* Pt4RuLa7 (space group Cm, monoclinic): r²SCAN plasma frequency ω_p 2.35 eV, square root of the mean-square Fermi velocity 2.95 ×10⁵ m/s, ρλ 28.0 ×10⁻¹⁶ Ω m², ħω_p,min 2.16 eV, maximum plasma energy ħω_p 2.61 eV, ρλ product along the best axis 23.2 ×10⁻¹⁶ Ω m²
* Ir2V5Ta (space group P-4m2, tetragonal): r²SCAN plasma frequency ω_p 3.87 eV, square root of the mean-square Fermi velocity 4.29 ×10⁵ m/s, ρλ 14.4 ×10⁻¹⁶ Ω m², ħω_p,min 3.85 eV, maximum plasma energy ħω_p 3.91 eV, ρλ product along the best axis 14.0 ×10⁻¹⁶ Ω m²
* Ba8IrPdAu2 (space group P2/m): r²SCAN plasma frequency ω_p 1.81 eV, square root of the mean-square Fermi velocity 3.49 ×10⁵ m/s, ρλ 55.3 ×10⁻¹⁶ Ω m², ħω_p,min 1.63 eV, maximum plasma energy ħω_p 1.93 eV, ρλ product along the best axis 52.1 ×10⁻¹⁶ Ω m²
* Y3Ni3Ga (space group Cmcm): r²SCAN plasma frequency ω_p 2.97 eV, square root of the mean-square Fermi velocity 2.95 ×10⁵ m/s, ρλ 18.4 ×10⁻¹⁶ Ω m², ħω_p,min 2.50 eV, maximum plasma energy ħω_p 3.73 eV, ρλ product along the best axis 13.4 ×10⁻¹⁶ Ω m²